We ran GAM on Hf4Co2Cu (space group R-3m) and found that its ΔE<sub>f</sub> is 0.11 eV/atom.
When Ag<sub>2</sub>MgSiO<sub>4</sub> (space group I-4) (pressure: 2 GPa) is calculated with optB88-vdW, the calculated E<sub>g</sub> is 0.81 eV.